DFT-r2SCAN predicts that an extra Y atom in OSG (SiCOH) with a methyl group on every Si (charge +1, mean over cells' lowest sites) (remark: this method missed its lab check; the glass is a bond-switching model) has a distance from Y to its nearest neighbor of 2.08 angstrom.
DFT-r2SCAN predicts that amorphous SiO2 with one OH group to six Si, containing one interstitial Y atom (charge +3, mean over cells' lowest sites) (remark: this method missed its lab check; the glass is a bond-switching model) has a distance from Y to its nearest neighbor of 2.28 angstrom.